According to r²SCAN, the point defect V_C^0 in Hf4UC5 (R-3m, No. 166) (carbon-rich environment) has a formation enthalpy of 1.51 eV.
According to r²SCAN+rVV10, CeSb2 (Cmce, No. 64) has a volumetric mass density of 7.25 g/cm^3, a formation energy ΔE_cp relative to the most competing phases of -20 meV atom⁻¹, an energy of cohesion of 4.26 eV/atom and a density of states at the Fermi level of 0.57 per eV per atom.
According to r²SCAN, Sr2NiGa (R3m) has a bulk modulus B_0 of 24 GPa.
At the r²SCAN+rVV10 level, In5KS8 (C2/m, No. 12) shows a formation energy of -0.90 eV/atom.
At the r²SCAN level, a (110)-oriented cubic perovskite NiSrO3 surface shows a surface energy per unit area of 0.89 J m-2.
According to r²SCAN, a (100)-oriented Sn7NiBa24O40 surface (I-4, No. 82) has a surface energy per unit area of 0.73 J m-2.
At the r²SCAN+U level, Fe3NaO5 (Pnnm, No. 58) shows an E_form of the lowest-energy stoichiometric antisite pair of 2.06 eV.
At the r²SCAN level, the point defect V_Cu^0 in TaCuS3 (Pnma, No. 62) (copper-rich environment) shows a formation enthalpy of 1.57 eV.
At the HSE level, tetragonal ZrOS (P4/nmm, No. 129) shows a calculated energy band gap of 1.63 eV.
According to an optimally tuned hybrid (PBE-based, with a spin-orbit correction), Cs2ZrO3 (Cmcm) has a calculated direct–fundamental bandgap difference (optimally tuned hybrid functional) of 0.00 eV.
According to r²SCAN, a (111)-oriented Co14FeMn surface (Cmmm, No. 65) has an adsorption energy of H2O calculated with the r²SCAN functional of -0.65 eV, an adsorption energy of NH3 calculated with the r²SCAN functional of -1.00 eV and a r2SCAN adsorption energy difference (H2O minus NH3) of 0.358 eV.
At the r²SCAN+U ΔSCF, scaled to measurement level, LaKSiO4 (Pnma, No. 62) shows an estimated lowest 4f→5d absorption energy of Ce³⁺ of 3.71 eV.